| crystal | symmetry | method | 2p-projected electron count per C site in the occupied bands | barycentre of the filled part of the C 2p band referenced to the valence band edge Ev [eV] | 1s-projected electron count per H site in the occupied bands | barycentre of the filled part of the H 1s band referenced to the valence band edge Ev [eV] | 2p-projected electron count per O site in the occupied bands | barycentre of the filled part of the O 2p band referenced to the valence band edge Ev [eV] |
|---|---|---|---|---|---|---|---|---|
| C12H30N2O14 | P-1, no. 2 | r2SCAN+rVV10 | 2.8 | -4.99 | 0.7 | -5.19 | 4.5 | -3.76 |